Mo(CO)6/MgO(100), clean surface, undissociated, 0.71 molecules/nm² / r2SCAN+rVV10 (remark: not checked against measurements; a bond of the surface opens) / adsorption energy E_ads (negative = exothermic) -0.59 eV
cubic Nb (Im-3m, No. 229), freestanding [110]-oriented nanowire, 0.83 nm in diameter,, 14 atoms in one repeat length / PBEsol on rescaled r2SCAN geometries (remark: functionals differ widely on its moments) / N(E_F) 1.37 states/(eV atom)
amorphous phase of Hf2Si2O5N2, reaction Si-N + NH3 → Si-NH2 + H-N of one molecule with one Si-N bond, cleavage of one 1.78 Å bond selected for a low-lying TS, attacked Si coordinated to 2 O and 2 N, departing N to 1 Si and 3 Hf at 98°, 112° and 136° relative to the cleaved bond / PBE0-D3(BJ) on r2SCAN+rVV10 geometries (remark: barely checked against measurements; a learned potential made the glass; other bonds change too; probably about 0.2 eV too low, to judge by coupled cluster on molecules; the search is unsure in glasses with a metal; the highest of 2 saddles; includes the molecule's move from another atom, where it may react more easily; a higher saddle may lie on the way) / transition-state energy above the molecule's lowest state beside the bond 0.28 eV
ZrCl4 adsorbed on chlorinated monoclinic HfO2(-111), with 2.3 terminal Cl and 6.9 bridging Cl per nm², coverage 0.76 per nm², intact / HSE06-D3//r2SCAN+rVV10 (remark: not checked against measurements) / adsorption energy E_ads (negative = exothermic) -0.80 eV
Y,Ga-codoped polar orthorhombic (Pca2_1) Hf0.5Zr0.5O2 with Y on 3.12% and Ga on 3.12% of the cation sites and compensating vacancies on 1.56% of the O sites, zero stress, one Hf15Zr15YGaO63 SQS supercell, coherent switching, oxygen moving across the cation planes, Pbcm pathway / r2SCAN meta-GGA (remark: the same calculation in r2SCAN+rVV10 missed its lab check; real films switch at far lower fields) / theoretical intrinsic coercivity from the steepest slope of the polarization-reversal path, forward 15.7 MV/cm / backward intrinsic coercive field (maximum-slope estimate from the switching path) 15.5 MV/cm
Al–Os pair (neutral atoms, isolated), most stable electronic state found, E = 0 for the dissociated atoms / scalar-relativistic ωB97M-V (remark: not checked against measurements) / V(r = 0.25 Å) 9277.6 eV / V(r = 0.3 Å) 5911.0 eV / V(r = 0.35 Å) 3962.7 eV / V(r = 0.4 Å) 2761.4 eV / V(r = 0.45 Å) 1968.8 eV / V(r = 0.5 Å) 1423.2 eV
a-In–Ga–Zn–O with cation ratio In:Ga:Zn = 5:1:3, O atom (bonded to 2 In and 2 Zn; 2.70 Å from the defect) at an O vacancy (charge 0; the missing O was bonded to 2 In and 1 Zn; nearest metals In at 1.4 Å, In at 2.1 Å, Zn at 2.2 Å, In at 3.2 Å and Zn at 3.3 Å) / LAK on r2SCAN geometries (remark: such values missed their lab check; a learned potential made the glass) / nuclear quadrupole coupling constant C_Q of ¹⁷O 3.11 MHz
amorphous In-Ga oxide (In:Ga = 1:1), Ga atom (bonded to 4 O; 3.64 Å from the defect) at an O vacancy holding one H (charge +1; as H on metal; the missing O was bonded to 1 In and 2 Ga; nearest metals Ga at 1.7 Å, In at 2.2 Å, Ga at 2.8 Å, In at 3.4 Å and Ga at 3.6 Å) / LAK on r2SCAN geometries (remark: such values missed their lab check; a learned potential made the glass; includes a lasting rearrangement of the glass; the sign means little, as η is near 1) / ⁷¹Ga quadrupole coupling C_Q (eQV_zz/h) 22.2 MHz